Calculated properties

According to DFT (PBEsol), CuGaO2 [R3m] (+2.25% uniaxial strain along [11-20]) has a mean transverse strain of -1.021 %.

At the GFN1-xTB (tight binding) level, Co3PdSi8 [No. 65] shows a lowest optical phonon at the zone centre (negative if imaginary) of -50.93 cm⁻¹.

According to PET-MAD-S 1.6 (machine-learned potential), MgCuAsCl [I-4m2] has a formation energy of -0.57 eV per atom.

According to RPBE+D3, GeSSe [P3m1] (-2.4% biaxial strain in the (0001) plane) has a volume of 21.3 Å³ per atom.

At the DFT (PBE) level, PtRuGeSi [No. 31] shows a volume of 15.1 Å³ per atom.

At the DFT (PBE) level, ordered WSe0.5Te1.5 [No. 156] (remark: doubtful: it includes the strain energy of another functional's geometry) shows a formation energy of -0.08 eV per atom.

According to SevenNet-0 (machine-learned potential), CrB-type ScSi (remark: without LO-TO splitting) has a highest zone-center phonon of 350 cm⁻¹.

At the DFT (PBEsol) level, Fe4Co3Ni [No. 65] (remark: doubtful) shows a lattice constant b of 7.812 Å, a lattice constant c of 3.906 Å and a longest distance from Fe to its first shell of neighbours of 2.972 Å.

According to DFT (PBE), FeNiAl5 [No. 38] has a volume of 14.0 Å³ per atom.

At the MACE-MPA-0 (machine-learned potential) level, Sr2Pd2Mg [No. 15] shows a lowest optical phonon at the zone centre (negative if imaginary) of 60.00 cm⁻¹.

According to rVV10, γ-GaSe [R3m] (+1.5% biaxial strain in the (0001) plane) has a lowest optical phonon at the zone centre (negative if imaginary) of 54.57 cm⁻¹.

At the DFT (LDA) level, WMo3Te8 [Imm2] (+2.4% uniaxial strain along [010]) (remark: doubtful) shows a hole mass (harmonic mean over directions) of 0.718 m_e.